DFT results

## Al4 La1 Pd2 Si1 (P4/nmm), v<sub>Pd</sub><sup>0</sup> (8-fold site), cell size N<sub>atoms</sub> = 32
r2SCAN results
density of states within about 0.4 eV of the Fermi energy: 0.349 states/eV per atom

## MgAgAs-type TiPtGe, Zn<sub>Ti</sub>, 1 out of 8
PBEsol results
substitution energy: 2.54 eV

## C1 Ga1 Ti6 (R-3)
r2SCAN results
density of states within about 0.2 eV of the Fermi energy: 0.880 states/eV per atom

## Al3 Ti1 (Fmmm)
r²SCAN+SOC results
density of states within about 0.4 eV of the Fermi energy: 0.429 states/eV per atom

## W2Mo3S5Se5 (Cm), neutral Se-on-Mo antisite (next to 1 S and 5 Se), 30-atom cell
HSE06+D3(BJ) results
calculated largest E<sub>g</sub> near the Fermi energy: 0.484 eV
calculated occupied-unoccupied gap: 0.304 eV

## Hf3 Pt1 S8, v<sub>Hf</sub><sup>0</sup> (site 1 of 2) in a sheet, cell size N<sub>atoms</sub> = 36
vdW-DF2 results
E<sub>vac</sub> − E<sub>CBM</sub>: 5.12 eV

## Sn6SiO8 (I-4m2)
r2SCAN results
calculated largest E<sub>g</sub> near the Fermi energy: 1.726 eV
calculated occupied-unoccupied gap: 1.726 eV

## Ga6Se5S (Cm), sheet, 1 layer
HISS results
calculated electronic band gap: 3.33 eV

## Cr1 Ni7 (Fm-3m), Co<sub>Ni</sub> (next to 12 Ni), 1 out of 28
r²SCAN+rVV10 results
remark: doubtful: it includes the strain energy of another functional's geometry
substitution energy: -0.20 eV

## Cu1 Pt1 Te4 (P2/m), v<sub>Te</sub><sup>0</sup> (next to 1 Cu and 2 Pt), cell size N<sub>atoms</sub> = 48
SCAN+rVV10 results
density of states within about 0.4 eV of the Fermi energy: 0.464 states/eV per atom

## Al4 Cu2 Ni1 (I4/mmm), Ni<sub>Al</sub><sup>0</sup>, 28-site supercell, all Δμ = 0 relative to the elemental phases
r2SCAN results
formation energy E<sub>f</sub>: 0.40 eV

## Au1 Na1 Pb1 Te2 (P-1), v<sub>Na</sub><sup>0</sup>, cell size N<sub>atoms</sub> = 30
r2SCAN results
calculated largest E<sub>g</sub> near the Fermi energy: 1.296 eV
calculated occupied-unoccupied gap: 0.000 eV

## Co1 P1 Se1 (P2<sub>1</sub>/c), Si<sub>P</sub>, 1 out of 8
LDA results
remark: doubtful: it includes the strain energy of another functional's geometry
substitution energy: 0.65 eV

## Ge4 Ni4 Ti1 Zr3 (P-43m)
r²SCAN+rVV10 results
calculated electronic band gap: 0.78 eV

## In7P3As4 (R3m), neutral In vacancy (site 4 of 7), 42-atom cell
LDA results
remark: doubtful: the moment doesn't fit the electron count, so bands are partly filled on this k-mesh
M<sub>tot</sub> per cell: 0.637 μ_B
largest single-site spin moment (m<sub>max</sub>): 0.096 μ_B

## La3 N6 Ti2 (I4/mmm), (101) slab, d<sub>slab</sub> = 3.9 Å
r²SCAN+SOC results
remark: doubtful: it includes the strain energy of another functional's geometry
γ<sub>surf</sub>: 1.18 J/m2

## Ag2 Al9 Ti1 (P4/mmm)
PBEsol results
density of states within about 0.4 eV of the Fermi energy: 0.416 states/eV per atom

## NaCuZnSnS4 (I-4)
HSE06 results
volume: 22.4 Å3/atom

## CuNO3 (R-3c), P substituting for N, 1 in 8
N12 results
calculated largest E<sub>g</sub> near the Fermi energy: 0.530 eV
calculated occupied-unoccupied gap: 0.530 eV

## Se6 Sn1 Ta1 Ti1 (P3m1), In<sub>Sn</sub>, 1 out of 4
rVV10 results
density of states within about 0.4 eV of the Fermi energy: 0.450 states/eV per atom

## Ge9C (Imm2), (100) surface, 5.8 Å film
r2SCAN results
WF: 4.82 eV

## C5 Hf5 N1 Ti1 (P2/m), C<sub>i</sub><sup>0</sup>, cell size N<sub>atoms</sub> = 24
r2SCAN results
density of states within about 0.4 eV of the Fermi energy: 0.170 states/eV per atom

## Rb2KPdF6 (I4/m), neutral K-on-Rb antisite, 30-atom cell, from the pure elements
r²SCAN+SOC results
formation energy E<sub>f</sub>: 0.11 eV

## Ge2 Mo1 Pt2 Si1 (Pmc2<sub>1</sub>)
r2SCAN results
unit-cell edge length a: 3.546 angstrom
unit-cell parameter b: 9.415 angstrom
c-axis length: 5.589 angstrom
calculated density: 11.74 g/cm³
average nearest-neighbor distance: 2.471 angstrom
min. internuclear distance: 2.413 angstrom